freestanding (-101)-oriented monoclinic Hf0.5Zr0.5O2 (P21/c) thin film with a thickness of 8 cation layers, Hf and Zr in alternate planes, with 1 × (O replaced by NH) on each face per 35 Å² cell
functional: r²SCAN+rVV10
remark: not checked against measurements; sensitive to the arrangement of H; the k-mesh can miss a band edge
ionisation energy (mean of both faces): 5.65 eV
electron affinity (mean of both faces): 1.92 eV
computed band gap (counting any surface states): 3.73 eV

slab model of the orthorhombic Pca21 HfO2 (101) surface (free-standing, 6 cation layers), polar axis c, with 3 H2O taken up on each face and 1 × (H⁺ taken off on the positive face and H⁺ added on the negative face) per 36 Å² cell
functional: one-shot HSE06 on r²SCAN+rVV10 orbitals and geometries
remark: not checked against measurements; sensitive to the arrangement of H; the k-mesh can miss a band edge
ionisation energy (polarization's positive face): 6.21 eV
ionisation energy (polarization's negative face): 6.39 eV
electron affinity (polarization's positive face): 0.89 eV
electron affinity (polarization's negative face): 1.08 eV
computed band gap (counting any surface states): 5.32 eV